Simulation summary

- MgCdZnSe3 [P3m1]: rSCAN calculated smallest direct gap 1.526 eV
- B2 CoAl [Pm-3m], Cd substituting for Al, 1 in 16: r2SCAN+SOC substitution energy 2.69 eV
- Ti4C2AsSe [#187], neutral Ti vacancy defect (site 1 of 2), 32-atom simulation cell: v2-sregTM density of states within about 0.4 eV of the Fermi level 0.471 states/eV per atom
- Hf2S3Se [Pm], sheet, 4 layers: rVV10 calculated band gap 0.85 eV
- Ga4PtIr3Sr2 [#115], Si substituting for Ga (site 1 of 3), on 1 of 16 sublattice sites: HSE12 density of states within about 0.4 eV of the Fermi level 0.271 states/eV per atom
- Np2Se5 [#137]: DFT-PBEsol (remark: doubtful: the k-mesh, or the interpolation on it, may be too coarse) largest spin moment on one atom 3.197 μB
- La3Ni2Ge2 [Immm], (010) surface, 8.6 Å film: DFT-PBEsol density of states within about 0.2 eV of the Fermi level 0.813 states/eV per atom
- NiVP [#189], O substituting for P (3-fold site), on 1 of 9 sublattice sites: hybrid DFT (HSE06) substitution energy 2.11 eV